Calculated properties

Task: estimate the PBE0-D3(BJ)/SMD//B3LYP-D4 result for the aqueous cleavage of the Si-N bond of SiF3-NHCH3 (a cluster model of SiCN) by acid hydrolysis with H3O⁺ (3 further explicit waters, etchant at 1 mol/L, associative path) (remark: this method missed its lab check; the change with temperature is unreliable; probably too high, as the hydronium must stay beside the bond; ωB97M-V's Si-N barriers are far below those from measured etch rates).
Answer: log10 of the Eyring rate constant per bond (s⁻¹) at 80 °C and 1 M etchant 4.5 and log10 of the Eyring rate constant per bond (s⁻¹) at 160 °C and 1 M etchant 4.6

Task: estimate the ωB97M-V/C-PCM//B3LYP-D4 result for Si–Si bond rupture in aqueous medium with OH⁻ as the etching species (silicon represented by the cluster Si(SiH$_3$)F$_2$–SiH$_3$) (with 2 extra explicit water molecules and 1 M etchant, via an associative route) (remark: this method missed its lab check; the change with temperature is unreliable).
Answer: log10 of the Eyring rate constant per bond (s⁻¹) at 80 °C and 1 M etchant 5.6

Task: estimate the LC-ωPBE-D3(BJ)/SMD//B3LYP-D4 result for the aqueous oxidation of the Ge-Si bond of GeH2(SiH3)-SiH3 (a cluster model of SiGe) by H2O2 with H3O⁺ (3 further explicit waters, etchant at 1 mol/L, its parts already together, one-step oxidation) (remark: this method missed its lab check; the change with temperature is unreliable; ωB97M-V's barriers for Ge and SiGe are far above those from measured etch rates).
Answer: log10(k$_{Eyring}$/s⁻¹) per bond at 80 °C with 1 mol/L pre-associated etchant -10.2

Task: estimate the r2SCAN-D4/SMD//B3LYP-D4 result for the aqueous cleavage of the Si-C bond of Si(OH)3-CH3 (a cluster model of a low-k organosilicate) by HF (1 further explicit water, etchant at 1 mol/L, associative path) (remark: this method missed its lab check; the change with temperature is unreliable).
Answer: log10 of the Eyring rate constant per bond (s⁻¹) at 80 °C and 1 M etchant -12.4

Q: What does PBE0-D3(BJ)/SMD//B3LYP-D4 give for the aqueous oxidation of the Si-H bond of SiH2(CH3)-H (a cluster model of hydrogen-rich SiC or SiCO) by HO2⁻ (3 additional explicit water molecules, 1 M etchant, stepwise oxidation) (remark: this method missed its lab check; the change with temperature is unreliable)?
A: The log10 of the Eyring rate constant per bond (s⁻¹) at 80 °C and 1 M etchant is 0.6.

Task: estimate the ωB97M-V/C-PCM//B3LYP-D4 result for HF$_2$⁻-induced splitting of WO$_2$(OH)-OWO$_2$OH (WO$_3$ model cluster) at its W–O bond under aqueous conditions (6 additional explicit water molecules, 1 M etchant, pathway in which the metal first binds the incoming group) (remark: this method missed its lab check; the change with temperature is unreliable; the metal has fewer neighbors than in many solids, so may react far more easily than its film; the metal may hold too few waters; ωB97M-V's barriers on metals are below measured ones; forms with a further bridge, which can be much lower, were left out).
Answer: log10 of the Eyring rate constant per bond (s⁻¹) at 80 °C and 1 M etchant 3.2

Task: estimate the LC-ωPBE-D3(BJ)/SMD//B3LYP-D4 result for the aqueous cleavage of the Si-N bond of SiF2-NH in the ring SiF2NH(SiH2NH)3 (a cluster model of silicon nitride) by OH⁻ (3 further explicit waters, etchant at 1 mol/L, associative path) (remark: this method missed its lab check; the change with temperature is unreliable; ωB97M-V's Si-N barriers are far below those from measured etch rates).
Answer: log10 of the Eyring rate constant per bond (s⁻¹) at 80 °C and 1 M etchant 3.7

Task: estimate the r2SCAN-D4/SMD//B3LYP-D4 result for the Si–O cleavage reaction Si(CH$_3$)(OH)$_2$–OSi(OH)$_3$ + OH⁻ + N(CH$_3$)$_4$⁺ in water (cluster model of low-κ OSG) (explicit solvation by 3 extra waters, 1 molar etchant in preassociated form, associative channel) (remark: this method missed its lab check; the change with temperature is unreliable).
Answer: log10(k$_{Eyring}$/s⁻¹) per bond at 80 °C with 1 mol/L pre-associated etchant 1.8

Task: estimate the r2SCAN-D4/SMD//B3LYP-D4 result for the Ge–H bond of GeH(SiH$_3$)$_2$–H, a SiGe cluster model, cleaved by HF$_2$⁻ with NH$_4$⁺ in water (3 extra explicit H2O, [preassociated etchant] = 1 M, direct route, no adduct) (remark: this method missed its lab check; the change with temperature is unreliable; ωB97M-V's barriers for Ge and SiGe are far above those from measured etch rates).
Answer: log10(k$_{Eyring}$/s⁻¹) per bond at 80 °C with 1 mol/L pre-associated etchant -6.2

Task: estimate the ωB97M-V/C-PCM//B3LYP-D4 result for the aqueous cleavage of the Ge-Ge bond of Ge(GeH3)3-GeH3 (a cluster model of germanium) by water (helped by NH3) (3 further explicit waters, etchant at 1 mol/L, direct path with no adduct) (remark: this method missed its lab check; the change with temperature is unreliable; ωB97M-V's barriers for Ge and SiGe are far above those from measured etch rates).
Answer: log10 of the Eyring rate constant per bond (s⁻¹) at 80 °C and 1 M etchant -11.8

Q: What does r2SCAN-D4/SMD//B3LYP-D4 give for Si–O scission in SiO$_2$ by F⁻(aq) with NH$_4$⁺(aq) (cluster model: Si(OSiH$_3$)$_3$-OH) (explicit solvation by 3 extra waters, 1 molar etchant in preassociated form, associative channel) (remark: this method missed its lab check; the change with temperature is unreliable)?
A: The log10(k$_{Eyring}$/s⁻¹) per bond at 80 °C with 1 mol/L pre-associated etchant is 2.6.

Task: estimate the r2SCAN-D4/SMD//B3LYP-D4 result for the aqueous oxidation of the Si-Si bond of SiH2(NH2)-SiH3 (a cluster model of silicon-rich nitride) by HO2⁻ (3 additional explicit water molecules, 1 M etchant, stepwise oxidation) (remark: this method missed its lab check; the change with temperature is unreliable; probably overstates the barrier, as another protonated group would leave first).
Answer: log10 of the Eyring rate constant per bond (s⁻¹) at 80 °C and 1 M etchant 5.6